Calculated properties

| Formula | Symmetry | Case | Functional | Result |
|---|---|---|---|---|
| trigonal InB<sub>3</sub>P<sub>2</sub>Sb<sub>2</sub> | P3m1, trigonal | - | rMGGAC | density of states within about 0.2 eV of the Fermi energy 0.101 states/eV per atom |
| Cl | P21/c | at 3 GPa | r2SCAN+D3(BJ) | longest Cl–neighbour distance in the first coordination sphere 2.018 angstrom; change in cell volume -16.85 % |
| cubic CuNbF<sub>6</sub> | Fm-3m, cubic | - | DFT (PBEsol) | ΔE<sub>f</sub> -2.59 eV atom⁻¹ |
| trigonal Mg<sub>2</sub>Cd<sub>3</sub>HgTe<sub>6</sub> | P3m1, trigonal | - | DFT (PBEsol) | hole effective mass m<sub>h</sub>* harmonically averaged over directions 0.156 mₑ; isotropic shear modulus μ (Hill approximation) 13.19 GPa; E<sub>VRH</sub> 35.62 GPa; elastic stiffness constant C<sub>11</sub> 61.73 GPa; elastic stiffness constant C<sub>12</sub> 31.33 GPa |
| orthorhombic Ca<sub>4</sub>MgTe<sub>5</sub> | Immm, orthorhombic | biaxially strained by +2% in the (001) plane, cell otherwise fixed | DFT (r2SCAN) | calculated lowest direct bandgap 2.361 eV |
| trigonal ordered In<sub>0.5</sub>Ga<sub>0.5</sub>Te | P3m1, trigonal | -2.4% isotropic strain within the (0001) plane | r2SCAN+D3(BJ) | calculated lowest direct bandgap 1.212 eV |
| cubic MgZrPdCu | F-43m, cubic | - | DFT (PBEsol) | elastic stiffness constant C<sub>44</sub> 53.01 GPa; unscreened plasma energy averaged over polarisation directions 4.853 eV; ρ<sub>0λ</sub> averaged over transport directions 9.528 10⁻¹⁶ Ω m²; Hill-averaged Poisson ratio 0.350; v<sub>L</sub> (polycrystal) 4.954 km/s; aggregate shear-wave velocity V<sub>S</sub> 2.381 km/s |
| trigonal CsLiCdS<sub>2</sub> | P3m1, trigonal | - | PET-MAD-S 1.6 (machine-learned potential) | isotropic shear modulus μ (Hill approximation) 19.64 GPa; E<sub>VRH</sub> 49.57 GPa; elastic stiffness constant C<sub>11</sub> 58.62 GPa; elastic stiffness constant C<sub>12</sub> 22.60 GPa; elastic stiffness constant C<sub>13</sub> 19.89 GPa; elastic stiffness constant C<sub>33</sub> 70.85 GPa |